Simulation summary

amorphous InGaZnO4 of low density (4.75 g/cm³), O atom (bonded to 2 In and 1 Ga at 1.82 to 2.24 Å), defect-free, quenched sample 3; r2SCAN with semicore states (remark: such values missed their lab check; a learned potential made the glass; the sign means little, as η is near 1); nuclear quadrupole coupling constant C_Q of ¹⁷O: 4.75 MHz